DFT results

r²SCAN gives the N-decorated (11-23)[1-100] symmetric tilt grain boundary in hcp Ru (1.21 solute atoms/nm²) (remark: this method missed its lab check) a segregation energy at the most stable site, relative to the most stable site in bulk Ru (negative = bound) of -1.55 eV.